Simulation summary

When interstitial H in amorphous In-Ga-Sn-Zn oxide (In:Ga:Sn:Zn = 2:1:1:2) (site-averaged) is calculated with r²SCAN (remark: a learned potential made the glass; not checked against measurements; some of its traps are shallow in r2SCAN, and may ionise in a larger cell), the relative energy of OH beside two trapped electrons with respect to the hydride (q = -1) is -0.49 eV.

We ran r²SCAN on H interstitial in amorphous In-Sn-Zn-O (In:Sn:Zn = 4:1:1) (site-averaged) (remark: a learned potential made the glass; not checked against measurements; some of its traps are shallow in r2SCAN, and may ionise in a larger cell) and found that its relative energy of OH beside two trapped electrons with respect to the hydride (q = -1) is -0.52 eV.

When interstitial H in amorphous In-Sn-Zn oxide (In:Sn:Zn = 1:1:1) (mean over sites) is calculated with DD-PBE0 (remark: a learned potential made the glass; not checked against measurements; some of its traps are shallow in r2SCAN, and may ionise in a larger cell), the relative energy of OH beside two trapped electrons with respect to the hydride (q = -1) is -0.54 eV.